When the reaction Ru(Me-amd)2(CO)2* → Ru(Me-amd)(CO)2* + Me-amd* on Ru(0001) precovered with 3.8 NH per nm² (1.59 nm² cell, Me-amd: N,N'-dimethylacetamidinate) is calculated with optB88-vdW//rev-vdW-DF2 (remark: the same calculation in rev-vdW-DF2 missed its lab check on clean surfaces' barriers; the barrier may be far too high, as the path may not begin at the reactant's lowest pose; the clean surface was searched harder than the layer; DFT didn't follow the whole path), the TS energy shift, covered minus clean surface, gas-referenced is 1.20 eV.
We ran rev-vdW-DF2 on SiH$_2$I$_2$* dissociation into SiHI$_2$* and H* on Si-terminated Mo$_3$Si(110) with 8.9 preadsorbed Cl atoms per nm² (lateral cell area: 1.35 nm²) (remark: this method missed its lab check on clean surfaces' barriers; the barrier may be too high, as the path starts above the reactants' lowest state; the surface itself rearranges; the layer rearranges into a higher form than its reference, and a lower one may exist; it binds differently on the clean surface) and found that its TS energy shift, covered minus clean surface, gas-referenced is 3.83 eV.
We ran RPBE//rev-vdW-DF2 on the surface reaction N$_2$H$_4$(ads) → NH$_2$NH(ads) + H(ads) on Mo(110) precovered with 2.3 ethylcyclopentadienyl groups per nm² (lateral cell area: 1.75 nm²) (remark: the clean surface's cell may differ in width) and found that its TS energy shift, covered minus clean surface, gas-referenced is 1.05 eV.
We ran optB88-vdW//rev-vdW-DF2 on the reaction Rh(acac)(cod)* + O* → Rh(CH3C(O)CHC(CH2)O)(cod)* + OH* on Rh(111) precovered with 7.6 O per nm² (1.57 nm² cell, acac: acetylacetonate, cod: 1,5-cyclooctadiene) (remark: the same calculation in rev-vdW-DF2 missed its lab check on clean surfaces' barriers; the layer has a lower arrangement that the search missed; the layer rearranges into a higher form than its reference, and a lower one may exist; the search may have missed a lower arrangement of the layer; the clean surface's cell may differ in width; it binds differently on the clean surface) and found that its TS energy shift, covered minus clean surface, gas-referenced is 2.03 eV.
When SiH$_2$Cl$_2$(ads) → SiH$_2$Cl(ads) + Cl(ads) on iPr-amd-precovered (1.3 nm⁻²) Co/Si-terminated CoSi(100) (1.56 nm² cell, iPr-amd: N,N'-diisopropylacetamidinate) is calculated with optB88-vdW//rev-vdW-DF2 (remark: the same calculation in rev-vdW-DF2 missed its lab check on clean surfaces' barriers; the barrier may be too high, as the path starts above the reactants' lowest state; the clean surface's value is doubtful; the clean surface's cell may differ in width), the TS energy shift, covered minus clean surface, gas-referenced is 0.06 eV.
When Ir(hfac)(CO)$_2$* → Ir(CF$_3$C(O)CC(CF$_3$)O)(CO)$_2$* + H* on Ir(111) + 5.6 CO/nm² (1.61 nm² cell, hfac: hexafluoroacetylacetonate) is calculated with rev-vdW-DF2 (remark: this method missed its lab check on clean surfaces' barriers; it binds differently on the clean surface), the TS energy shift, covered minus clean surface, gas-referenced is 1.03 eV.
We ran RPBE//rev-vdW-DF2 on the reaction SiF* → F* + Si* on Si-terminated tetragonal WSi2(112) precovered with 16.9 Si per nm² (1.24 nm² cell) (remark: the layer has a lower arrangement that the search missed; the surface itself rearranges; counts from the reactant's rearranged layer) and found that its TS energy shift, covered minus clean surface, gas-referenced is 0.15 eV.
When the reaction Ni(EtCp)2* → Ni(cyclo[C(CHCH3)CHCHCHCH])(EtCp)* + H* on Ni/Si-terminated NiSi(111) precovered with 3.9 CH3 per nm² (lateral cell area: 1.54 nm²) is calculated with RPBE//rev-vdW-DF2, the TS energy shift, covered minus clean surface, gas-referenced is 0.98 eV.